DFT results

We ran r²SCAN on an O atom (neighbours Ga at 1.80 Å (which has 4 O), Ga at 1.90 Å (4 O), Zn at 2.01 Å (5 O); 3.42 Å from the defect) at an O vacancy holding two H (charge 0; as two H on metals; the missing O was bonded to 4 In; nearest metals In at 2.1 Å, In at 2.3 Å, In at 2.3 Å, In at 2.5 Å and Zn at 3.5 Å) in low-density non-crystalline InGaZnO4 (mass density 5.53 g/cm³) (remark: not checked against measurements; a learned potential made the glass; the structure isn't a minimum in HSE06; with the core hole its sign may differ) and found that its initial-state contribution to the O 1s binding energy shift from the average over O atoms in the defect-free film is -0.16 eV and its initial-state contribution to the O 1s binding energy shift, referenced to the same atom with no defect present is -0.45 eV.
When an O atom (bonded to 3 Ga; 3.57 Å from the defect) at interstitial H (charge -1; as H on metal; nearest metals Ga at 1.5 Å, Ga at 2.3 Å, Ga at 3.0 Å, Ga at 3.4 Å and Ga at 3.5 Å) in amorphous Ga2O3 (a-Ga2O3) is calculated with r²SCAN (remark: not checked against measurements; a learned potential made the glass; usually not the lowest form at this charge; includes a lasting rearrangement of the glass; without the cell's charged background, about 0.2 eV higher per unit of positive charge; with the core hole its sign may differ), the initial-state contribution to the O 1s binding energy shift from the average over O atoms in the defect-free film is -0.20 eV and the initial-state contribution to the O 1s binding energy shift, referenced to the same atom with no defect present is 0.09 eV.
When an O atom (bonded to 3 In and 1 Zn; to 4 In without the defect; 3.85 Å from the defect) at interstitial H (charge +1; as a hydroxyl; nearest metals Ga at 2.4 Å, In at 2.5 Å, Zn at 2.6 Å, In at 2.6 Å and Zn at 3.0 Å) in non-crystalline In–Ga–Zn oxide with [In]:[Ga]:[Zn] = 2:1:1 is calculated with r²SCAN (remark: not checked against measurements; a learned potential made the glass; without the cell's charged background, about 0.2 eV higher per unit of positive charge; with the core hole its sign may differ), the initial-state contribution to the O 1s binding energy shift from the average over O atoms in the defect-free film is 0.08 eV and the initial-state contribution to the O 1s binding energy shift, referenced to the same atom with no defect present is -0.22 eV.
We ran r²SCAN on an O atom (bonded to 2 In and 2 Ga; 2.53 Å from the defect) at interstitial H (charge -1; as H on metal; nearest metals Zn at 1.6 Å, Ga at 1.8 Å, In at 3.1 Å, Ga at 3.2 Å and Ga at 3.2 Å) in non-crystalline In–Ga–Zn oxide with [In]:[Ga]:[Zn] = 1:2:1 (remark: not checked against measurements; a learned potential made the glass; usually not the lowest form at this charge; without the cell's charged background, about 0.2 eV higher per unit of positive charge; with the core hole its sign may differ) and found that its initial-state contribution to the O 1s binding energy shift from the average over O atoms in the defect-free film is -0.39 eV and its initial-state contribution to the O 1s binding energy shift, referenced to the same atom with no defect present is -0.27 eV.
We ran r²SCAN on an O atom (bonded to 3 In and 1 Ga; 3.43 Å from the defect) at an O vacancy (charge +2; the missing O was bonded to 1 In and 2 Ga; nearest metals Ga at 1.9 Å, In at 2.5 Å, Ga at 2.7 Å, In at 3.4 Å and Ga at 3.5 Å) in amorphous In-Ga oxide (In:Ga = 1:1) (remark: not checked against measurements; a learned potential made the glass; includes a lasting rearrangement of the glass; without the cell's charged background, about 0.2 eV higher per unit of positive charge; with the core hole its sign may differ) and found that its initial-state contribution to the O 1s binding energy shift from the average over O atoms in the defect-free film is 0.49 eV and its initial-state contribution to the O 1s binding energy shift, referenced to the same atom with no defect present is 0.30 eV.
When an O atom (bonded to 4 In; 3.02 Å from the defect) (the higher in shift of 2 such) at an O vacancy (charge +2; the missing O was bonded to 4 In; nearest metals In at 2.1 Å, In at 2.3 Å, In at 2.7 Å, In at 2.9 Å and In at 3.2 Å) in non-crystalline In–Ga–Zn oxide with [In]:[Ga]:[Zn] = 10:1:1 is calculated with r²SCAN (remark: not checked against measurements; a learned potential made the glass; without the cell's charged background, about 0.2 eV higher per unit of positive charge; with the core hole its sign may differ), the initial-state contribution to the O 1s binding energy shift from the average over O atoms in the defect-free film is 0.10 eV and the initial-state contribution to the O 1s binding energy shift, referenced to the same atom with no defect present is 0.05 eV.
We ran r²SCAN on an O atom (bonded to 1 In and 2 Ga; 3.90 Å from the defect) at interstitial H (charge -1; as a hydroxyl; nearest metals Ga at 2.4 Å, Ga at 2.5 Å, Ga at 2.5 Å, Ga at 2.7 Å and In at 3.3 Å) in non-crystalline In–Ga–Zn oxide with [In]:[Ga]:[Zn] = 1:3:2 (remark: not checked against measurements; a learned potential made the glass; it may ionize in a larger cell; metals trap two of the electrons, and in HSE06 such forms are almost never as stable as charge +1; without the cell's charged background, about 0.2 eV higher per unit of positive charge; with the core hole its sign may differ) and found that its initial-state contribution to the O 1s binding energy shift from the average over O atoms in the defect-free film is -0.30 eV and its initial-state contribution to the O 1s binding energy shift, referenced to the same atom with no defect present is -0.28 eV.
When an O atom (bonded to 1 In, 1 Ga and 1 Zn; 2.93 Å from the defect) at an O vacancy holding one H (charge +1; as H on metal; the missing O was bonded to 2 Ga and 2 Zn; nearest metals Ga at 1.9 Å, Zn at 2.1 Å, Zn at 2.5 Å, Ga at 3.0 Å and Zn at 3.1 Å) in non-crystalline In–Ga–Zn oxide with [In]:[Ga]:[Zn] = 1:3:6 is calculated with r²SCAN (remark: not checked against measurements; a learned potential made the glass; without the cell's charged background, about 0.2 eV higher per unit of positive charge; with the core hole its sign may differ), the initial-state contribution to the O 1s binding energy shift from the average over O atoms in the defect-free film is -0.35 eV and the initial-state contribution to the O 1s binding energy shift, referenced to the same atom with no defect present is -0.14 eV.